Relaxed structures from a DFT study of Cu on Ga's site next to Ga on As's site in GaAs (F-43m)

They can include metastable forms and reference structures, such as a clean host or a free molecule. Learned potentials proposed many of the starting structures, and made any amorphous part.

A periodic cell (As127CuGa128, charge -1, net moment 1 μB), relaxed in r2SCAN:
256
Lattice="-11.3357 11.3357 11.3357 11.3357 -11.3357 11.3357 11.3357 11.3357 -11.3357" pbc="T T T"
Ga 11.382 8.557 -8.557
Ga 8.561 11.39 -8.553
As 7.089 7.089 -7.088
As 12.752 7.102 -7.101
As 9.934 9.933 -7.115
As 7.102 12.753 -7.099
Ga 5.668 5.668 -5.668
Ga 11.336 5.681 -5.68
Ga 8.517 8.516 -5.691
Ga 5.681 11.339 -5.68
Ga 5.666 17.001 -5.666
As 12.75 4.257 -4.257
As 9.912 7.086 -4.258
As 7.089 9.915 -4.259
As 12.75 9.918 -4.255
As 4.257 12.751 -4.257
As 7.059 4.239 -4.238
As 4.244 7.07 -4.243
As 7.083 15.585 -4.245
Ga 5.62 2.818 -2.818
Ga 11.333 2.837 -2.837
Ga 17.018 2.824 -2.824
Ga 2.831 5.641 -2.815
Ga 8.489 5.664 -2.841
Ga 14.171 5.664 -2.833
Ga 5.668 8.496 -2.841
Ga 11.333 8.5 -2.84
Ga 2.838 11.336 -2.837
Ga 8.502 11.335 -2.84
Ga 5.665 14.171 -2.831
Ga 2.827 17.011 -2.83
As 7.07 1.415 -1.415
As 12.751 1.418 -1.417
As 18.445 1.416 -1.416
As 4.199 4.206 -1.372
As 15.591 4.248 -1.418
As 9.912 4.25 -1.422
As 1.416 7.08 -1.412
As 7.072 7.075 -1.417
As 12.751 7.083 -1.42
As 4.252 9.917 -1.421
As 9.916 9.915 -1.419
As 1.419 12.753 -1.417
As 7.086 12.751 -1.419
As 4.248 15.588 -1.416
Ga 1.377 1.322 -1.322
Ga 5.636 0.003 -0.002
Ga 11.334 -0.001 0.002
Ga 17.025 0.003 -0.003
Ga 8.491 2.831 -0.005
Ga 14.175 2.827 -0.003
Ga 5.643 5.648 -0.004
Ga 0.002 5.667 0.018
Ga 11.333 5.664 -0.006
Ga 2.833 8.5 -0.001
Ga 8.495 8.495 -0.005
Ga 14.165 8.503 -0.001
Ga -0.001 11.338 0.002
Ga 5.667 11.335 -0.004
Ga 11.335 11.334 -0.002
Ga 2.831 14.174 0.002
Ga 0.006 17.02 -0.005
Cu 22.527 -0.127 0.127
Ga 2.715 2.799 0.076
As 1.442 -1.343 1.343
As 7.073 -1.414 1.415
As 12.755 -1.42 1.42
As 18.462 -1.401 1.402
As 4.257 1.43 1.443
As 9.913 1.413 1.413
As 15.595 1.414 1.415
As -1.334 1.454 1.36
As 7.08 4.25 1.416
As 12.751 4.239 1.405
As -1.422 7.091 1.424
As 4.251 7.089 1.42
As 9.916 7.081 1.411
As 1.415 9.919 1.416
As 7.084 9.919 1.413
As -1.42 12.755 1.421
As 4.248 12.752 1.414
As 1.414 15.591 1.418
As 4.258 18.411 1.419
As -1.402 18.451 1.403
As 1.413 4.305 1.486
Ga 5.665 -2.836 2.836
Ga 11.338 -2.839 2.84
Ga 17.033 -2.817 2.818
Ga 2.839 -0.012 2.825
Ga 8.495 -0.003 2.832
Ga 14.177 -0.001 2.833
Ga 5.675 2.833 2.845
Ga 11.334 2.825 2.827
Ga 17.008 2.835 2.836
Ga -0.026 2.858 2.845
Ga -2.839 5.672 2.843
Ga 8.498 5.664 2.828
Ga 14.168 5.652 2.818
Ga -0.003 8.507 2.84
Ga 5.667 8.503 2.831
Ga 11.333 8.497 2.829
Ga -2.841 11.341 2.841
Ga 2.83 11.337 2.833
Ga 8.502 11.332 2.831
Ga -0.002 14.176 2.836
Ga 5.664 14.169 2.831
Ga -2.819 17.027 2.82
Ga 2.836 17.007 2.836
Ga 2.835 5.704 2.868
As 9.919 -1.417 4.25
As 15.598 -1.42 4.246
As 1.417 1.423 4.238
As 12.755 1.415 4.248
As 9.915 4.239 4.241
As 15.585 4.248 4.25
As 7.08 7.08 4.246
As 12.748 7.058 4.225
As 4.246 9.92 4.248
As 9.914 9.912 4.245
As 7.078 12.748 4.243
As -1.424 15.594 4.25
As 7.088 -4.253 4.254
As 12.756 -4.261 4.261
As 4.258 -1.419 4.26
As 7.092 1.414 4.262
As -1.425 4.271 4.276
As 4.252 4.255 4.257
As -4.256 7.09 4.256
As 1.413 7.111 4.278
As -1.42 9.925 4.255
As -4.263 12.753 4.261
As 1.415 12.756 4.253
As 4.251 15.585 4.253
Ga 14.17 8.468 5.632
Ga 5.67 -5.67 5.671
Ga 11.34 -5.686 5.687
Ga 2.836 -2.835 5.665
Ga 8.505 -2.835 5.669
Ga 14.179 -2.839 5.668
Ga 0.006 0.005 5.652
Ga 5.671 -0.003 5.673
Ga 11.338 -0.001 5.667
Ga -2.837 2.838 5.671
Ga 2.827 2.83 5.661
Ga 8.506 2.831 5.673
Ga 14.169 2.834 5.668
Ga -0.004 5.681 5.682
Ga 5.666 5.666 5.671
Ga 11.331 5.654 5.655
Ga -2.837 8.508 5.672
Ga 2.833 8.518 5.684
Ga 8.496 8.493 5.664
Ga -0.003 11.342 5.672
Ga 5.663 11.333 5.664
Ga 11.337 11.318 5.669
Ga -2.847 14.177 5.672
Ga 2.836 14.169 5.672
Ga 8.496 14.168 5.657
As 12.749 9.85 7.031
As 7.089 -7.087 7.088
As 12.735 -7.125 7.126
As 4.251 -4.253 7.087
As 9.923 -4.251 7.088
As 7.09 -1.418 7.09
As 12.757 -1.419 7.082
As -1.415 1.415 7.081
As 4.248 1.416 7.084
As 9.924 1.416 7.089
As 7.083 4.246 7.086
As 1.417 4.252 7.086
As 12.753 4.25 7.084
As -1.42 7.095 7.097
As 4.25 7.086 7.088
As 9.91 7.06 7.065
As 15.587 7.079 7.081
As -4.255 9.92 7.086
As 1.415 9.931 7.097
As 7.074 9.913 7.073
As 9.898 12.737 7.068
As -1.424 12.758 7.086
As 4.255 12.754 7.088
Ga 11.275 -8.544 8.545
Ga 8.496 -5.657 8.503
Ga 5.664 -2.83 8.503
Ga 11.343 -2.836 8.505
Ga 2.831 -0.002 8.497
Ga 8.505 0.001 8.506
Ga 0.001 2.831 8.498
Ga 5.665 2.832 8.501
Ga 11.337 2.838 8.505
Ga -2.83 5.663 8.505
Ga 2.833 5.668 8.502
Ga 8.498 5.665 8.498
Ga -5.661 8.491 8.503
Ga -0.002 8.509 8.511
Ga 5.672 8.5 8.501
Ga 11.31 8.491 8.478
Ga -2.845 11.341 8.505
Ga 2.84 11.339 8.509
Ga 8.51 11.304 8.498
As 9.897 -7.068 9.935
As 7.078 -4.243 9.923
As 4.248 -1.414 9.92
As 9.922 -1.417 9.92
As 1.419 1.417 9.919
As 7.086 1.419 9.92
As -1.411 4.247 9.921
As 4.257 4.257 9.921
As 9.92 4.255 9.922
As -4.244 7.074 9.922
As 1.419 7.088 9.922
As 7.102 7.099 9.919
As 12.753 7.098 9.913
As -7.079 9.893 9.906
As -1.423 9.923 9.923
As 4.259 9.921 9.923
As 10.002 9.976 9.882
Ga 5.663 -5.664 11.339
Ga 8.502 -2.83 11.34
Ga 5.667 0.004 11.337
Ga -2.831 2.83 11.335
Ga 2.838 2.838 11.335
Ga 8.502 2.84 11.337
Ga -5.665 5.663 11.339
Ga 0.003 5.669 11.337
Ga 5.681 5.68 11.333
Ga -8.496 8.511 11.349
Ga -2.841 8.504 11.339
Ga 2.841 8.503 11.337
Ga 8.561 8.553 11.282
Ga 8.51 -8.498 11.368
As 7.074 -7.073 12.758
As 4.246 -4.248 12.752
As 1.415 -1.416 12.753
As 7.084 -1.412 12.753
As -1.414 1.416 12.753
As 4.252 1.422 12.755
As -4.246 4.246 12.754
As 1.422 4.254 12.755
As 7.089 4.26 12.756
As -1.416 7.086 12.753
As 4.262 7.09 12.757
Ga 5.667 -2.83 14.168
Ga 2.833 0.002 14.172
Ga 0.007 2.831 14.172
Ga 5.668 2.841 14.176
Ga -2.831 5.667 14.171
Ga 2.843 5.668 14.175
As 4.251 -1.419 15.583
As 1.416 1.413 15.591
As -1.413 4.248 15.587
As 4.244 4.243 15.602
Ga 5.643 0.004 17.024
Ga 2.831 2.815 17.031
As 4.199 1.372 18.465
Ga 2.715 -0.076 19.873

A periodic cell (As127CuGa128, charge -2), relaxed in r2SCAN:
256
Lattice="-11.3357 11.3357 11.3357 11.3357 -11.3357 11.3357 11.3357 11.3357 -11.3357" pbc="T T T"
Ga 11.334 8.502 -8.502
As 12.751 7.083 -7.083
As 9.914 9.914 -7.087
As 7.103 12.772 -7.088
Ga 11.333 5.664 -5.664
Ga 8.49 8.495 -5.67
Ga 11.333 11.33 -5.674
Ga 5.687 11.353 -5.676
As 7.062 4.261 -4.261
As 7.081 9.917 -4.251
As 12.75 9.908 -4.26
As 9.916 12.745 -4.259
As 12.75 4.245 -4.245
As 18.42 4.249 -4.248
As 9.912 7.079 -4.249
As 4.252 12.752 -4.248
Ga 5.642 8.488 -2.858
Ga 5.668 2.833 -2.832
Ga 11.339 2.821 -2.82
Ga 17.004 2.838 -2.838
Ga 8.491 5.657 -2.834
Ga 14.172 5.67 -2.837
Ga 11.332 8.496 -2.835
Ga 8.497 11.328 -2.837
Ga 2.824 11.353 -2.813
Ga 5.662 14.168 -2.838
As 7.089 1.411 -1.411
As 12.752 1.402 -1.401
As 18.426 1.421 -1.421
As 9.913 4.24 -1.412
As 4.239 4.261 -1.438
As 15.585 4.254 -1.417
As 7.075 7.084 -1.425
As 12.75 7.082 -1.415
As 4.249 9.917 -1.419
As 9.917 9.914 -1.417
As 7.079 12.746 -1.421
As 1.412 12.772 -1.397
As 4.246 15.587 -1.417
As 1.419 18.422 -1.415
Ga 0.006 0.005 -0.005
Ga 5.698 -0.02 0.02
Ga 17.006 0.006 -0.006
Ga 2.843 2.834 -0.009
Ga 8.52 2.803 0.02
Ga 14.174 2.831 -0.002
Ga 5.666 5.657 -0.009
Ga 11.334 5.659 0.001
Ga 16.993 5.672 0.011
Ga 2.83 8.495 -0.01
Ga 8.495 8.495 -0.005
Ga 14.162 8.503 0.006
Ga 5.663 11.328 -0.003
Ga 11.329 11.336 0
Ga 2.829 14.179 0.011
Ga 8.494 14.166 -0.006
Ga -0.003 17.01 0.006
Ga 5.669 16.998 -0.002
Ga 11.4 -0.061 0.061
As 1.419 -1.416 1.416
As 7.124 -1.435 1.435
As 18.418 -1.415 1.415
As -1.413 1.417 1.416
As 4.261 1.412 1.413
As 9.935 1.376 1.435
As 15.601 1.433 1.412
As 1.422 4.25 1.412
As 7.088 4.24 1.413
As 12.749 4.242 1.419
As -1.414 7.087 1.413
As 4.251 7.079 1.412
As 9.917 7.081 1.416
As 15.576 7.086 1.428
As 1.414 9.914 1.413
As 7.083 9.914 1.416
As 4.241 12.745 1.416
As -1.419 12.753 1.422
As 1.414 15.595 1.428
As 7.067 15.571 1.412
As -1.422 18.423 1.422
As 12.788 -1.492 1.492
Cu 11.183 -2.683 2.683
Ga 5.691 -2.841 2.841
Ga 16.979 -2.829 2.829
Ga 2.842 -0.001 2.834
Ga 14.186 -0.009 2.809
Ga 19.835 0.001 2.829
Ga 0.004 2.836 2.831
Ga 5.68 2.82 2.839
Ga 11.342 2.809 2.841
Ga 17.012 2.842 2.828
Ga -2.829 5.675 2.833
Ga 2.837 5.664 2.833
Ga 8.502 5.659 2.834
Ga 14.163 5.661 2.837
Ga -0.001 8.502 2.834
Ga 5.665 8.496 2.831
Ga 11.334 8.502 2.834
Ga -2.84 11.341 2.841
Ga 2.826 11.33 2.833
Ga 8.5 11.336 2.829
Ga -0.004 14.171 2.84
Ga 5.659 14.16 2.828
Ga 2.839 17.009 2.837
Ga 8.562 -0.061 2.9
Ga 12.716 -4.216 4.216
As 18.405 -4.249 4.249
As 4.258 -1.419 4.249
As 1.419 1.416 4.25
As 4.255 4.245 4.25
As 9.92 4.242 4.249
As -1.408 4.26 4.25
As 7.085 7.082 4.25
As 4.241 9.908 4.25
As 9.922 9.923 4.249
As 7.064 12.733 4.248
As 7.107 -4.254 4.254
As 9.993 -1.492 4.288
As 15.616 -1.372 4.258
As 7.099 1.401 4.252
As 12.754 1.394 4.254
As 15.584 4.247 4.252
As -4.251 7.086 4.254
As 1.417 7.083 4.251
As 12.753 7.085 4.253
As -1.419 9.92 4.255
As 1.414 12.751 4.254
As -1.424 15.585 4.257
As 4.254 15.588 4.252
Ga 11.268 -5.573 5.573
Ga 14.073 -2.768 5.573
Ga 5.683 -5.661 5.661
Ga 16.954 -5.655 5.655
Ga 2.839 -2.836 5.663
Ga 8.51 -2.809 5.686
Ga 5.669 0.003 5.674
Ga 11.309 -0.009 5.686
Ga -2.824 2.844 5.664
Ga 2.831 2.837 5.671
Ga 8.498 2.831 5.674
Ga 14.161 2.817 5.661
Ga 0.001 5.673 5.675
Ga 5.664 5.67 5.671
Ga 11.337 5.661 5.663
Ga 16.999 5.665 5.666
Ga -2.834 8.502 5.677
Ga 2.828 8.499 5.675
Ga 8.507 8.503 5.661
Ga -5.669 11.345 5.679
Ga -0.002 11.335 5.677
Ga 5.657 11.325 5.664
Ga 8.483 14.149 5.659
Ga -2.845 14.17 5.679
Ga 2.836 14.173 5.666
As 12.704 -7.035 7.035
As 15.536 -4.203 7.035
As 4.254 -4.251 7.083
As 9.873 -4.258 7.116
As 7.067 -1.412 7.101
As 12.759 -1.372 7.116
As 4.246 1.417 7.085
As 9.913 1.433 7.101
As 12.752 4.247 7.083
As -4.253 4.251 7.082
As 1.416 4.253 7.089
As 7.083 4.254 7.085
As -7.08 7.086 7.091
As -1.416 7.087 7.094
As 4.248 7.084 7.089
As 9.928 7.086 7.076
As -4.247 9.923 7.096
As 1.413 9.917 7.094
As 7.092 9.92 7.076
As -1.422 12.748 7.096
As 4.249 12.753 7.082
Ga 11.348 -8.477 8.477
Ga 8.483 -5.659 8.523
Ga 14.156 -5.655 8.454
Ga 5.659 -2.828 8.512
Ga 11.33 -2.829 8.479
Ga 2.829 -0.011 8.492
Ga 8.494 0.006 8.506
Ga -0.007 2.824 8.494
Ga 5.663 2.838 8.504
Ga 11.329 2.842 8.512
Ga -2.838 5.662 8.505
Ga 2.826 5.675 8.519
Ga 8.511 5.672 8.492
Ga 14.167 5.665 8.499
Ga -5.655 8.497 8.516
Ga 0.006 8.495 8.527
Ga 5.676 8.508 8.494
Ga 11.34 8.505 8.5
Ga -8.492 11.345 8.502
Ga -2.815 11.316 8.533
Ga 2.838 11.338 8.505
Ga 8.508 11.339 8.499
As 12.752 -9.91 9.911
As 9.919 -7.084 9.917
As 7.064 -4.247 9.939
As 12.749 -4.249 9.905
As 4.241 -1.416 9.927
As 9.916 -1.415 9.917
As 1.412 1.398 9.899
As 7.079 1.421 9.926
As -1.423 4.235 9.903
As 4.252 4.249 9.92
As 9.916 4.26 9.927
As -4.237 7.084 9.935
As 1.419 7.082 9.942
As 7.103 7.088 9.899
As -7.075 9.923 9.924
As 4.265 9.924 9.903
As 9.922 9.92 9.919
As -1.4 9.901 9.96
Ga 8.508 -8.498 11.333
Ga 11.341 -5.665 11.325
Ga 8.5 -2.829 11.335
Ga 5.663 0.003 11.344
Ga 11.329 0.001 11.335
Ga 2.824 2.813 11.318
Ga 8.497 2.837 11.344
Ga -0.027 5.65 11.345
Ga 5.687 5.677 11.318
Ga -8.494 8.502 11.337
Ga 2.85 8.527 11.345
Ga 8.5 8.507 11.335
Ga -2.774 8.436 11.397
As 1.423 4.22 12.708
As 4.281 7.078 12.709
As 7.092 -7.076 12.752
As 1.414 -1.413 12.757
As 7.083 -1.416 12.758
As -1.42 1.419 12.751
As 4.249 1.419 12.754
As 7.081 4.251 12.754
As -1.343 7.048 12.828
As -7.077 7.087 12.755
Ga -2.826 5.65 14.145
Ga 2.737 5.763 14.104
Ga 5.665 -2.831 14.175
Ga 2.83 0.011 14.176
Ga -0.006 2.857 14.165
Ga 5.642 2.859 14.183
Ga 8.49 5.671 14.176
As 4.2 4.301 15.539
As 4.251 -1.411 15.593
As 1.414 1.431 15.585
As 7.075 1.425 15.588
As -1.463 4.22 15.594
Ga 2.837 -2.833 17.008
Ga 0.005 0.011 17.001
Ga 2.82 2.882 16.991
As 1.422 -1.411 18.422
As -1.417 1.419 18.42
As 4.239 1.439 18.41

A periodic cell (As127CuGa128), relaxed in HSEsol:
256
Lattice="-11.2598 11.2598 11.2598 11.2598 -11.2598 11.2598 11.2598 11.2598 -11.2598" pbc="T T T"
Ga 11.294 8.516 -8.516
Ga 8.482 11.309 -8.476
As 12.663 7.07 -7.07
As 9.866 9.87 -7.066
As 7.04 7.039 -7.039
As 7.043 12.668 -7.041
Ga 11.258 5.651 -5.651
Ga 8.459 8.455 -5.652
Ga 5.633 5.628 -5.628
Ga 5.635 11.261 -5.634
Ga 8.437 14.074 -5.62
Ga 5.632 16.881 -5.63
As 7.004 4.204 -4.204
As 12.663 4.236 -4.236
As 4.221 7.029 -4.216
As 9.842 7.036 -4.229
As 15.483 7.034 -4.222
As 7.044 9.849 -4.232
As 12.664 9.847 -4.225
As 4.224 12.666 -4.224
As 7.034 15.48 -4.213
As 4.226 18.286 -4.227
Ga 5.579 2.792 -2.792
Ga 11.258 2.823 -2.823
Ga 16.892 2.806 -2.806
Ga 2.832 5.635 -2.771
Ga 8.429 5.623 -2.819
Ga 14.074 5.627 -2.817
Ga 5.635 8.444 -2.818
Ga 11.254 8.439 -2.82
Ga 2.816 11.264 -2.813
Ga 8.446 11.257 -2.819
Ga 5.625 14.074 -2.81
Ga 2.81 16.891 -2.812
As 7.028 1.406 -1.406
As 12.663 1.412 -1.411
As 18.301 1.403 -1.403
As 4.157 4.168 -1.357
As 9.846 4.223 -1.413
As 15.482 4.22 -1.409
As 7.018 7.021 -1.405
As 12.665 7.035 -1.412
As 1.409 7.052 -1.4
As 9.845 9.843 -1.41
As 4.226 9.854 -1.411
As 1.408 12.669 -1.401
As 7.039 12.665 -1.41
As 4.22 15.481 -1.404
As 1.41 18.305 -1.412
Ga 1.51 0.973 -0.972
Ga 5.61 0.005 -0.004
Ga 11.258 0.001 -0.001
Ga 16.898 -0.008 0.008
Ga 8.439 2.814 -0.004
Ga 14.077 2.806 -0.004
Ga 5.601 5.607 0.005
Ga 11.258 5.625 -0.006
Ga 16.881 5.631 0.002
Ga 0.025 5.661 0.035
Ga 8.435 8.433 -0.004
Ga 14.072 8.442 -0.005
Ga 2.822 8.456 0.008
Ga -0.002 11.265 0.008
Ga 5.631 11.262 -0.002
Ga 11.257 11.252 -0.006
Ga 2.814 14.079 0.008
Ga 0.007 16.901 -0.002
Ga 5.636 16.881 0.002
Ga 2.683 2.83 0.118
Ga 19.685 2.786 0.051
Cu 22.28 -0.216 0.216
As 1.484 -1.319 1.319
As 7.024 -1.405 1.405
As 12.669 -1.407 1.407
As 18.332 -1.398 1.398
As -1.347 1.445 1.378
As 4.236 1.428 1.429
As 9.846 1.404 1.403
As 15.486 1.404 1.408
As 7.038 4.225 1.407
As 12.664 4.209 1.394
As -1.417 7.048 1.419
As 4.223 7.044 1.414
As 9.85 7.034 1.401
As 15.477 7.039 1.405
As 12.666 9.849 1.403
As 1.406 9.857 1.411
As 7.036 9.852 1.403
As -1.415 12.67 1.417
As 4.224 12.668 1.411
As 1.404 15.485 1.413
As 1.385 4.296 1.509
Ga 5.628 -2.818 2.818
Ga 11.258 -2.813 2.814
Ga 16.912 -2.803 2.803
Ga 2.843 0 2.824
Ga 8.438 -0.002 2.812
Ga 14.078 -0.002 2.817
Ga -0.036 2.833 2.848
Ga 5.646 2.826 2.831
Ga 11.258 2.806 2.808
Ga 16.89 2.813 2.819
Ga -2.819 5.63 2.827
Ga 8.445 5.63 2.812
Ga 14.074 5.609 2.796
Ga 5.632 8.449 2.817
Ga 11.261 8.437 2.807
Ga 0.001 8.453 2.824
Ga -2.825 11.264 2.827
Ga 2.812 11.265 2.818
Ga 8.446 11.255 2.807
Ga -0.006 14.08 2.821
Ga 5.631 14.078 2.817
Ga -2.8 16.912 2.805
Ga 2.815 16.894 2.816
Ga 2.827 5.678 2.867
As 7.042 -4.225 4.225
As 12.676 -4.221 4.221
As 4.236 -1.41 4.237
As 9.852 -1.407 4.221
As 15.49 -1.411 4.219
As 1.41 1.412 4.215
As 7.044 1.404 4.233
As 12.668 1.406 4.22
As 4.226 4.227 4.234
As 9.848 4.209 4.212
As 15.48 4.218 4.221
As -4.226 7.04 4.226
As 7.034 7.034 4.22
As 12.661 7.004 4.193
As 9.843 9.841 4.212
As -1.409 9.859 4.226
As 4.217 9.855 4.221
As 1.405 12.672 4.225
As 7.038 12.659 4.221
As -1.418 15.489 4.224
As 4.223 15.482 4.226
As -1.421 4.243 4.258
As 1.402 7.067 4.257
Ga 5.633 -5.631 5.631
Ga 11.254 -5.618 5.618
Ga 2.815 -2.816 5.626
Ga 8.445 -2.813 5.629
Ga 14.082 -2.814 5.634
Ga 0.007 0.003 5.619
Ga 5.636 -0.002 5.639
Ga 11.26 0.002 5.628
Ga 2.81 2.812 5.629
Ga 8.449 2.812 5.635
Ga 14.074 2.813 5.63
Ga 5.632 5.63 5.639
Ga 11.257 5.61 5.617
Ga -2.815 8.447 5.63
Ga 8.44 8.433 5.63
Ga 14.087 8.393 5.582
Ga 11.285 11.225 5.599
Ga -0.002 11.266 5.635
Ga 5.621 11.258 5.629
Ga -2.831 14.079 5.637
Ga 2.814 14.077 5.633
Ga -0.003 5.643 5.65
Ga 2.815 8.464 5.651
As 7.044 -7.045 7.045
As 12.709 -7.033 7.033
As 9.859 -4.22 7.042
As 7.045 -1.408 7.045
As 12.671 -1.404 7.035
As -1.405 1.403 7.035
As 4.22 1.404 7.039
As 9.858 1.407 7.043
As 1.408 4.223 7.041
As 7.034 4.214 7.04
As 12.668 4.219 7.037
As 4.22 7.039 7.042
As 9.839 7.002 7.017
As 7.025 9.847 7.024
As 12.645 9.751 6.964
As -4.222 9.853 7.035
As 9.841 12.602 7.027
As -1.414 12.673 7.037
As 4.222 12.669 7.04
As -1.411 7.048 7.051
As 1.404 9.866 7.051
Ga 11.041 -8.247 8.247
Ga 8.441 -5.618 8.442
Ga 5.631 -2.816 8.441
Ga 11.264 -2.803 8.447
Ga 2.814 -0.008 8.441
Ga 8.448 0.004 8.45
Ga 0.002 2.81 8.442
Ga 5.625 2.81 8.446
Ga -2.811 5.625 8.448
Ga 2.814 5.63 8.447
Ga 8.437 5.62 8.445
Ga -5.613 8.429 8.434
Ga 5.63 8.441 8.447
Ga 11.224 8.412 8.427
Ga -2.821 11.264 8.446
Ga 11.262 2.818 8.45
Ga -0.002 8.452 8.454
Ga 8.426 11.209 8.474
Ga 2.817 11.264 8.454
As -7.024 9.831 9.832
As 9.912 9.882 9.815
As 9.841 -7.027 9.918
As 7.038 -4.221 9.861
As 4.224 -1.41 9.852
As 9.855 -1.403 9.857
As 1.408 1.401 9.851
As 7.039 1.41 9.855
As -1.402 4.217 9.853
As 4.224 4.224 9.854
As 9.855 4.225 9.857
As -4.216 7.027 9.856
As 1.408 7.04 9.854
As 7.043 7.041 9.852
As -1.413 9.857 9.856
As 4.226 9.852 9.856
Ga 8.482 8.476 11.211
Ga 8.446 -2.807 11.265
Ga 5.631 0.002 11.258
Ga -2.812 2.81 11.256
Ga 2.816 2.813 11.256
Ga 8.446 2.82 11.263
Ga 0 5.632 11.258
Ga 5.635 5.634 11.259
Ga -8.417 8.436 11.26
Ga -2.822 8.448 11.262
Ga 2.818 8.443 11.262
As 9.866 7.066 12.65
As 7.025 -7.024 12.673
As 7.036 -1.403 12.668
As -1.405 1.403 12.663
As 4.226 1.411 12.665
As -4.214 4.215 12.668
As 1.411 4.225 12.664
As 7.044 4.232 12.67
As -7.024 7.023 12.67
As -1.408 7.039 12.667
As 4.231 7.041 12.671
Ga 5.632 -2.816 14.071
Ga 2.822 -0.008 14.064
Ga 0.005 2.813 14.063
Ga 5.635 2.819 14.076
Ga -2.815 5.631 14.073
Ga 2.823 5.626 14.074
As 4.223 -1.414 15.476
As 1.409 1.401 15.468
As 7.018 1.405 15.499
As -1.4 4.218 15.48
As 4.221 4.216 15.491
Ga 5.601 -0.004 16.913
Ga -2.819 2.818 16.878
Ga 2.832 2.771 16.885
As 4.157 1.357 18.352
Ga 2.683 -0.118 19.69
